Simulation summary

Calculations on those unreacted O-H bonds that were held in place (4 per cell) around the step Hf-O-H* + SiH(NMe2)3 → Hf-O-SiH(NMe2)2* + HNMe2 (earlier: HfCl4 binds at O-H and loses Cl as HCl, then H2O replaces the grafted group's Cl with OH, releasing HCl (three times)) on hydroxylated α-cristobalite SiO2(101) (single silanols, 4.9 OH/nm²) (1.6 nm² supercell) with finite-field PBEsol (remark: not checked against measurements; each bond is taken as a local mode) yield a summed infrared intensity of their stretches (before the step, field normal to the surface) of 32 km/mol.
With finite-field PBEsol, we obtain for those unreacted O-H bonds that were held in place (3 per cell) around the step O-H* + MoO2Cl2 → O-MoO2Cl* + HCl on (0001) face of 4H-SiC with each surface silicon capped by a single OH group (1.0 nm² supercell) (remark: not checked against measurements; an idealized termination; each bond is taken as a local mode) a summed infrared intensity of their stretches (before the step, field normal to the surface) of 21 km/mol.
Calculations on those unreacted Si-H bonds that were held in place (14 per cell) around the step H* + H* → H2(g) (with one atom from each of two neighbouring top atoms that aren't dimerised (GeH-H and GeH-H); each site atom also has an outer H) on Si(001)-(2×1):H surface (2.4 nm² supercell) with finite-field PBEsol (remark: not checked against measurements; each bond is taken as a local mode) yield a summed infrared intensity of their stretches (before the step, field normal to the surface) of 180 km/mol.
With finite-field PBEsol, we obtain for those unreacted P-H bonds that were held in place (3 per cell) around the step PH3(g) + H* → PH2* + H2(g) (at a surface P atom; with one H on each dimer) on H-terminated In0.5Ga0.5P(001) with 2×2 periodicity (1.3 nm² supercell) (remark: not checked against measurements; each bond is taken as a local mode) a summed infrared intensity of their stretches (before the step, field normal to the surface) of 6 km/mol.